First-principles data

When the elementary step SiH3CH3* ⟶ CH3* + SiH3* on TaSi2(10-12) (Si termination) precovered with 3.9 N(CH3)2/nm² (surface cell area 1.53 nm²) is calculated with rev-vdW-DF2 (remark: this method missed its lab check on clean surfaces' barriers; the layer rearranges into a higher form than its reference, and a lower one may exist; only an estimate, as no saddle converged; the clean surface's value is doubtful), the transition-state energy relative to that on the clean surface, both referenced to the gas phase is 1.69 eV.
When the reaction Ir(C2H4)2(acac)* → Ir(CH3C(O)CC(CH3)O)(C2H4)2* + H* on Ir(211) precovered with 7.7 CO per nm² (1.82 nm² cell, acac: acetylacetonate) is calculated with harmonic transition-state theory on RPBE//rev-vdW-DF2 (remark: may be too fast, as any rise to the separated fragments isn't counted; the reactant is unbound in this method, so this means little), the base-10 logarithm of the forward reaction rate constant in s⁻¹ at 200 °C is -0.5, the base-10 logarithm of the forward reaction rate constant in s⁻¹ at 300 °C is 1.8 and the base-10 logarithm of the forward reaction rate constant in s⁻¹ at 400 °C is 3.5.
When a C atom (in a molecule with no bond to the surface; bonded to 3 H and N) of intact adsorbed HNEtMe on amorphous SiO2 with 4.1 OH per nm² (coverage 0.69 per nm²) is calculated with PBEsol ΔSCF on r2SCAN+rVV10 geometries (remark: its lab check passed, but had no case like this; one small patch, and a learned potential made the glass; the surface is metastable, as it has a lower form; at best metastable, as a reacted form is lower), the BE(C 1s) relative to E_vac of the surface prior to adsorption (single-line experimental calibration) is 291.36 eV.
We ran ωB97M-V/SMD//B3LYP-D4 on the second transition state in the aqueous cleavage of the Si-N bond of Si(NH2)F2-NHSiH3 (a cluster model of silicon nitride) by F⁻ with NH4⁺ (3 further explicit waters, etchant at 1 mol/L, its parts already together, associative path; at this point: H transfer) and found that its WBI of the Si–N bond to the leaving group is 0.81, its intrinsic atomic orbital partial charge on the central silicon atom is 1.94 e and its intrinsic atomic orbital (IAO) charge of the departing nitrogen is -1.19 e.
When Sn-doped BP (F-43m, 6.7×10²⁰ cm⁻³, 1.56% of B sites substituted) (neutral dopants on a regular lattice, r2SCAN cell of the dopant-free crystal, SOC off) is calculated with r²SCAN (remark: not checked against measurements), the number of free electrons donated by each dopant atom is 1.
When monoclinic (P21/c) Hf0.5Zr0.5O2 (clamped to the polar phase's (011) plane at +3% biaxial strain, in its own lowest orientation, one quasi-random Hf16Zr16O64 cell) is calculated with GGA-PBEsol (remark: not checked against measurements), the energy above the polar Pca2_1 film is -26.4 meV per formula unit.
We ran B3LYP-D4/C-PCM with no outer waters on the aqueous species Sc(C5H7O2)(OH)(H2O)3⁺ (octahedral, singlet, ligand bound by 2 carbonyl O; ligand, in any protonation state: acetylacetonate) and found that its bond length between scandium and the ligand's carbonyl O is 2.075 Å, its bond length R(Sc–OH) is 1.934 Å, its shortest scandium–water bond length is 2.215 Å and its longest Sc–water bond distance is 2.253 Å.
When an ordered monolayer of the phosphonic acid C6H2F5O3P (R-PO(OH)2 → RPO3H* + H*, R = pentafluorophenyl, H* on a surface anion) on bare α-Al2O3(0001) (3.41 molecules per nm², 2 per cell) is calculated with rev-vdW-DF2 (remark: this kind of calculation missed its lab check; protons moved, so the layer isn't quite the equation's product; includes a rearrangement of the surface), the z_max(molecules) − z_max(uncoated surface), excluding H atoms is 8.5 Å.
We ran r²SCAN on C on Si's site next to Ti on Si's site in β-Si3N4 (P63/m) (net spin 1 μB at charge -1 and 0 μB at charge -2, in a metastable form at charge -1) (remark: the spin is unsure; this method missed its lab check) and found that its (-1/-2) level relative to the valence band maximum is 2.80 eV and its (-1/-2) level's depth below the conduction band minimum is 2.18 eV.
When HfO2 (polar orthorhombic, No. 29) doped with Y and Nb on 6.25% and 6.25% of the cation sites respectively (εxx = εyy = -2% referred to the polar phase's (001) plane, this phase's own lowest-energy orientation, one SQS realization, Hf28Y2Nb2O64) is calculated with HSE06 on r2SCAN+rVV10 geometries (remark: not checked against measurements), the energy above the polar Pca2_1 film is -32.0 meV per formula unit.
When a lone gold adatom at a close-packed Au(100) step is calculated with transition-state theory on PBEsol with r2SCAN+rVV10's prefactor (remark: the same calculation in r2SCAN+rVV10 missed its lab check on barriers), the periphery-diffusion hopping rate per path along the foot of the step at 25 °C is 22000 s⁻¹, the periphery-diffusion hopping rate per path along the foot of the step at 100 °C is 920000 s⁻¹, the periphery-diffusion hopping rate per path along the foot of the step at 250 °C is 6.5e+07 s⁻¹ and the periphery-diffusion hopping rate per path along the foot of the step at 400 °C is 6.9e+08 s⁻¹.
When an O atom (bonded to 2 In, 1 Ga and 1 Zn; 3.40 Å from the defect) at an O vacancy holding one H (charge +1; as H on metal; the missing O was bonded to 2 In, 1 Ga and 1 Zn; nearest metals Ga at 1.6 Å, Zn at 2.1 Å, In at 2.4 Å, In at 2.5 Å and Ga at 3.2 Å) in amorphous In-Ga-Zn oxide (In:Ga:Zn = 4:1:1) is calculated with HSE06 on r2SCAN geometries (remark: such values missed their lab check; a learned potential made the glass), the nuclear quadrupole coupling constant C_Q of ¹⁷O is 1.60 MHz.
When an In atom (bonded to 5 O and 1 H; to 6 O without the defect; 2.16 Å from the defect) at an O vacancy holding one H (charge +1; as H on metal; the missing O was bonded to 2 In, 1 Ga and 1 Zn; nearest metals Ga at 1.7 Å, In at 2.2 Å, In at 2.5 Å, Zn at 2.5 Å and Ga at 3.2 Å) in non-crystalline In–Ga–Zn oxide with [In]:[Ga]:[Zn] = 2:1:3 is calculated with r²SCAN (remark: such values missed their lab check, which had only other elements; a learned potential made the glass), the ¹¹⁵In nuclear quadrupole coupling constant (C_Q) is -216 MHz and the asymmetry parameter η of the electric field gradient tensor is 0.81.
When an isolated Pd adatom on clean β-Mo2N(001) is calculated with RPBE (remark: the same calculation in r2SCAN+rVV10 missed its lab check on barriers), the lowest hopping diffusion barrier is 1.234 eV and the adatom migration barrier for hopping in the second most favorable direction is 1.258 eV.
We ran r2SCAN-D4/SMD//B3LYP-D4 on the aqueous reaction with reactants SiH2(NH2)(SiH3) and H2O2 and products SiH2(NH2)(OSiH3) and H2O (1 M undissociated species in pure water, implicit solvent only) (remark: checked against only a few measurements) and found that its Gibbs free energy change for the reaction at 25 °C is -521.4 kJ/mol.
When the reaction hfac* + CH3OH* → Hhfac* + CH3O* on Rh(100) (Hhfac: hexafluoroacetylacetone (enol), hfac: hexafluoroacetylacetonate) is calculated with r2SCAN+rVV10//rev-vdW-DF2 (remark: not checked against measurements), the energy change of the surface reaction, each species adsorbed on its own is -0.44 eV.
When an O atom (bonded to 3 In and 1 Ga; 3.10 Å from the defect) at an O vacancy with one H 3.0 Å away (charge +1; as H on metal; the missing O was bonded to 2 In and 2 Ga; the metals nearest to the vacant site are In at 2.2 Å, Ga at 2.4 Å, Ga at 2.4 Å, In at 2.8 Å and Ga at 3.4 Å) in amorphous oxide of In and Ga in the atomic ratio 1:1 is calculated with LAK on r2SCAN geometries (remark: such values missed their lab check; a learned potential made the glass), the nuclear quadrupole coupling constant C_Q of ¹⁷O is -2.72 MHz.
We ran r²SCAN on C substituting for Al in an off-center position in PtAl2 (#225) (remark: not checked against measurements; a lower pair with a displaced host atom isn't counted; only metastable, as the same atoms are lower as a pair) and found that its relative formation energy of C (most stable site = 0) under extreme Pt-rich conditions, at which a native defect forms at no energy cost is 2.07 eV.
When the silylation channel of the gas-phase NiCl2 + SiH2Cl2 reaction leading to Ni(SiHCl2)Cl + HCl is calculated with ωB97X-D3(BJ), the length of the newly formed H–Cl bond in the second product is 1.28 Å and the H–Cl Mayer bond order in the second product (new bond) is 0.99.
We ran DD-PBE0 on HSE06 geometries on Rh replacing Ti (RhTi) in rutile TiO2 (#136) (charge +1, spin 1, about Cs symmetry, nucleus: O with 3 Ti at 1.93 to 1.97 Å, 4.02 Å from the atom with the most spin, mean of 4 alike) and found that its Fermi contact hyperfine coupling a_iso of ¹⁷O is -0.69 MHz, its anisotropic ¹⁷O hyperfine coupling constant b (A∥ = a + 2b) is -0.90 MHz, its eQV_zz/h at the ¹⁷O nucleus is 1.46 MHz and its spin-up minus spin-down electron count in the atom's Voronoi cell is 0.009 electrons.
We ran RPBE on CaO (Fm-3m) (in tension along [111], other stresses relaxed) (remark: past the first instability in r2SCAN) and found that its true stress at 20% tensile strain is 33.0 GPa, its true stress at 22.5% tensile strain is 35.7 GPa, its true stress at 25% tensile strain is 38.1 GPa, its true stress at 27.5% tensile strain is 40.2 GPa, its true stress at 30% tensile strain is 41.8 GPa and its true stress at 32.5% tensile strain is 43.0 GPa.
When Ca replacing B (CaB) in zinc blende BN (using elemental reference phases for the atomic chemical potentials) is calculated with HSE (remark: not converged with the cell's size; not checked against measurements), the formation energy ΔEf with the Fermi level at the center of the bandgap is 10.27 eV, the equilibrium charge state for a mid-gap Fermi level is -1 e, the defect formation energy of the 0 charge state for EF at the valence band edge is 11.73 eV and the defect formation energy of the -1 charge state for EF at the valence band edge is 13.17 eV.
We ran r2SCAN ΔSCF on r2SCAN+rVV10 geometries on a C atom (in C2H5Al; bonded to 2 H and Al, and to 3 Ta of the surface) of reacted AlMe3 (split into C2H5Al (on Ta), H (on Ta) and CH3 (on Ta)) on bare Ta(110) (coverage 0.81 per nm²) (remark: not checked against measurements; other products may be lower) and found that its ΔBE(C 1s) vs. C bonded to 3 H and Al in AlMe3(g) (adsorbate-free surface work function added) is -1.16 eV, its initial-state part of the C 1s shift (relative to C bonded to 3 H and Al in gaseous AlMe3, after adding the adsorbate-free surface's work function) is 2.53 eV and its final-state (screening) part of the C 1s shift (relative to C bonded to 3 H and Al in gaseous AlMe3, after adding the adsorbate-free surface's work function) is -3.69 eV.
When a surface Ni atom (bonded to 4 Si, and to Cl and W of the adsorbate; 0.2 Å above the adsorbate-free surface's top heavy atom) beside intact adsorbed WCl5 on pristine NiSi(010) in the Pnma setting with b as the smallest lattice parameter (0.89 nm⁻² coverage) is calculated with PBEsol ΔSCF on r2SCAN+rVV10 geometries (remark: its lab check passed, but had no case like this; the thin slab distorts; the surface is metastable, as it has a lower form; at best metastable, as a reacted form is lower), the ΔBE(Ni 2p3/2) vs. the substrate peak is -0.75 eV.